First-principles data

Formula; Space group; System; Functional; Result
CaCo5; P6/mmm, #191; -; BEEF-vdW; formation energy per atom 0.1 eV per atom
V2GaGe; P6_3/mmc, #194; -; PET-OMAD-S (machine-learned potential); formation energy per atom 0.1 eV per atom
PdNiPtSi2; Pmc2_1, #26; -; HSE06; calculated electronic band gap 0.0 eV
La8Pt2Se2TeS3; C2/m, #12; under biaxial strain of -2.25% in the (100) plane; MVS; N(E) within ~0.4 eV of EF 0.570 states/eV per atom